Calculated properties

LDA run on AlB3N4 (P-6m2) (remark: doubtful: it includes the strain energy of another functional's geometry) finished: heat of formation = -0.8 eV atom⁻¹